Calculated properties

DD-PBE0 gives diffusion of the O self-interstitial along the (10-14) twin boundary in corundum Al2O3 (charge 0) (remark: the same calculation in r2SCAN missed its lab check) an energy barrier to migration along [-12-10] of 2.43 eV, an energy barrier to migration along [-2021] of 2.43 eV, a lowest activation energy for migration along the boundary minus that in the bulk of 0.77 eV and a migration barrier in the easiest direction minus the bulk's, plus the segregation energy of -1.40 eV.
r2SCAN predicts that Re interstitial migration in niobium nitride (space group P-6m2, no. 187) (remark: not checked against measurements) has an E_m in the (001) plane of 1.67 eV, a 3D migration barrier of 2.24 eV and a dissolution energy of Re at the rate-limiting saddle point (reference: bulk rhenium) of 13.98 eV.
r2SCAN predicts that In interstitial migration in boron nitride (space group F-43m, no. 216) (path: the lowest for long-range travel, charge +1) (remark: not checked against measurements) has a diffusion energy barrier of 6.38 eV, a ΔV_m (> 0 if the migration barrier rises under compression) of 0.7 Å³, a dE_m/dε for in-plane biaxial strain, (001) plane (ε > 0 in tension, min. over orientations) of -61 meV/%, a rate of change of the diffusion barrier with equibiaxial tensile strain in the (001) plane, highest value over orientations of 29 meV/%, a minimum strain derivative of the migration barrier over orientations, uniaxial stress along [110] (tensile strain positive) of -193 meV/% and a largest (most positive) strain coefficient of the migration energy among orientations, under uniaxial tension along [110] of 223 meV/%.
RPBE gives diffusion of the Al vacancy along the coincidence interface of RuAl(110) with N-terminated TiN(111) (matched at 13:21 surface cells, rotated by 11.3°, TiN strained by 1.7% and -1.2%) (remark: the same calculation in r2SCAN missed its lab check; an idealized interface; not relaxed in its magnetic state) an energy barrier to migration along [001] of 2.55 eV, an energy barrier to migration along [1-10] of 2.55 eV, a lowest activation energy for migration along the boundary minus that in the bulk of 0.07 eV and a migration barrier in the easiest direction minus the bulk's, plus the segregation energy of -1.72 eV.